First-principles data

Within RPBE, a (1 0 0)-oriented TaMoN surface [No. 129] (slab: large) is found to have an adsorption energy of CO by RPBE of -2.554 eV.
a (0 1 5)-oriented TaMn2B4 surface [No. 71] was studied in DFT-r2SCAN, where its work function equals 4.48 eV.
Within r2SCAN+rVV10, BiScS2 [No. 11] is found to have a magnetic moment of 0.00 μB/atom.
Within DFT-r2SCAN, V_Be⁰ in Be2PN3 [No. 36] (beryllium chemical potential at its upper limit) is found to have a formation energy of 6.96 eV.
CsPb2I5 [No. 140] was studied in r2SCAN+rVV10 (on a learned potential's structures, which DFT didn't relax again where its forces were small, with any size correction from that potential's own relaxations), where its migration barrier for I by vacancies along the easiest path equals 0.41 eV.
Within DFT-r2SCAN, LaScPd2Ge2 [P-3m1] is found to have a density of 7.52 g/cm³, a cohesive energy of 5.00 eV/atom and a states at Fermi level of 0.353 per eV per atom.
Within DFT-r2SCAN, a (11-21)-oriented Eu3H surface [No. 193] is found to have an adsorption energy of whole H2 in r2SCAN of -0.23 eV.
LiAgGa2 [No. 216] was studied in r2SCAN+rVV10, where its magnetic moment equals 0.00 μB/atom.